Fe5Rh3 (Cmmm); r²SCAN; real part of the dielectric constant at a wavelength of 633 nm 3.2; imaginary relative permittivity (2nk) at 633 nm 24
NbCo3In2 (P4/mmm); r²SCAN; ρλ product along the least favorable axis 72.4 ×10⁻¹⁶ Ω m²
IrCu2Ga8 (C2/m); r²SCAN; interband part of Im ε(ω) at a photon energy of 3 eV 16; interband part of Im ε(ω) at a photon energy of 5 eV 7.2
BaNiIr2 (R-3m); r²SCAN; bulk modulus K 103 GPa
Cd2PbSb2 (P-3m1); r²SCAN+rVV10; calculated Eg 0.2 eV
C3H6LiO7P (P-1); r²SCAN+rVV10; stiffness coefficient c11 34.9 GPa; stiffness coefficient c12 19.0 GPa; stiffness coefficient c13 13.1 GPa; stiffness coefficient c22 60.8 GPa; stiffness coefficient c23 11.2 GPa; stiffness coefficient c33 19.6 GPa
CoRu5Al6 (Immm); r²SCAN; bulk modulus K 203 GPa
Ba3BiO6 (R-3); r²SCAN; 5d-projected local density of states at the Fermi level per eV per barium atom 0.057; 6s-projected local density of states at the Fermi level per eV per bismuth atom 0.002; 6p-projected local density of states at the Fermi level per eV per bismuth atom 0.005; 2p-projected local density of states at the Fermi level per eV per oxygen atom 0.99
massicot (PbO); r²SCAN + spin-orbit coupling; spin-splitting energy ΔE (VB) 0.00 meV; k-linear spin-splitting coefficient of the valence band 0.00 eV Å; conduction-band spin splitting 0.00 meV; spin-splitting coefficient α for conduction electrons 0.00 eV Å
Ir3S8 (R-3); HSE06; electron band mass 0.96 m0
NaLi2Bi (Fm-3m); r²SCAN; energy above the convex hull 0.0 meV/atom; cohesive energy of the solid 2.23 eV atom⁻¹; density 4.85 g/cm^3; formation energy per atom including spin-orbit coupling -0.580 eV atom⁻¹
KNd(SO4)2·H2O (P21/c); r²SCAN; 3p orbital population per K atom (occupied states) 6.0; barycentre of the filled part of the K 3p band referenced to the valence band edge Ev -10.69 eV; 5d orbital population per Nd atom (occupied states) 1.1; barycentre of the filled part of the Nd 5d band referenced to the valence band edge Ev -3.71 eV; 1s orbital population per H atom (occupied states) 0.4; barycentre of the filled part of the H 1s band referenced to the valence band edge Ev -6.77 eV
CdNpMoO6 (P42nm); r²SCAN+U; site-projected magnetic moment of Np 1.36 μB; site-projected magnetic moment of Mo 1.00 μB
Sc3Hf2Zr (P21/m); r²SCAN; average Bader volume of Sc 15.1 Å^3; average Bader volume of Hf 33.4 Å^3; average Bader volume of Zr 28.6 Å^3
FePdPtAg (P4mm); r²SCAN; wavelength of the dip in R(λ) 560 nm; R_min at the reflectivity dip 56 %
MgMn2Ga2 (P4/mbm); r²SCAN; electric field gradient Vzz at Mg -0.32 ×10²¹ V/m²; EFG asymmetry parameter η at the Mg site 0.00; modulus of the magnesium nuclear quadrupole coupling e²Qq/h 1.52 MHz; highest Mg NQR frequency 0.457 MHz; electric field gradient Vzz at Mn -4.22 ×10²¹ V/m²; EFG asymmetry parameter η at the Mn site 0.95
La2Ge2Se (R-3m); r²SCAN+rVV10; volume-normalised absorption cross-section of a small spherical particle in water over 400–700 nm 23 μm²/μm³; volume-normalised absorption cross-section of a small spherical particle in water over 700–1350 nm 5.1 μm²/μm³
Nb2V2C3 (C2/m); r²SCAN; shear modulus μ 145 GPa; E 361 GPa; Poisson ratio 0.24; density 6.73 g/cm^3; incompressibility K 235 GPa; universal anisotropy 0.59
Ca2Pd3O8 (C2/m); r²SCAN; Bader partial charge averaged over Ca sites 1.63 e; Bader partial charge averaged over Pd sites 1.49 e; Bader partial charge averaged over O sites -0.97 e
CdSO4·H2O (P21/c); r²SCAN; VB1–VB2 splitting 0.07 eV
Sc2RhGa3 (Fmmm); r²SCAN; E_f -0.8 eV atom⁻¹
Ca2YbSbO6 (Pc); r²SCAN; net magnetic moment μ 0.1 μB/atom
Ti2V2Ru (I4/mmm); r²SCAN (remark: With all its spins parallel, the crystal lies 59 meV per spin above this order in r2SCAN, which is far less than in the model. So its spins don't follow the model, and none of these values can be relied on); mean V spin magnetic moment including the spin polarization it induces 1.73 μB
KPb2IO6 (P21/c); r²SCAN; hole mass along the b-axis 5.0 m0; m*h (13° off [10−1]) 5.0 m0; m*h (24° off [101]) 5.4 m0
AgGe2AsSe6 (C2/c); r²SCAN+rVV10; me* at 7° from c 0.59 m0; electron effective mass along b 0.79 m0; me* at 7° from the (100) plane normal 0.94 m0
Ca2AlGe (Amm2); r²SCAN; bare conduction-electron plasma energy Ep 2.57 eV; lowest bare plasma energy over all polarisations 1.36 eV; first (lowest) plasmon energy 12.43 eV; interband absorption onset energy 0.39 eV; solar absorptance αs (opaque) 55 %; visible light transmission (VLT) through a 10 nm film 32 %
TlCe2CuS4 (Cmcm); r²SCAN shifted to the HSE06 gap; RI (long-wavelength limit) 2.40; ion-clamped dielectric constant 5.75; optical constant n at 589 nm 2.55; Δn(λ → ∞) 0.062; optical birefringence at 589 nm 0.065; direct optical absorption onset E_onset at 1 μm⁻¹ 2.66 eV
SmCrO4 (I4122); r²SCAN+U shifted to the HSE06 gap; RI at 589 nm (polarization ⊥ c) 2.37; refractive index along the c axis at 589 nm 2.60
C9H8BrIOSe (P21); r²SCAN+rVV10; calculated smallest direct gap 2.74 eV; calculated Eg^SOC 2.71 eV
La4Al3Si (Pmm2); r²SCAN; E_f -0.5 eV atom⁻¹
ZrRuSi (P-62m); r²SCAN; average Bader volume of Zr 13.1 Å^3; average Bader volume of Ru 18.6 Å^3; average Bader volume of Si 15.9 Å^3
Sc6CoCu5 (Immm); r²SCAN; E_f -0.3 eV atom⁻¹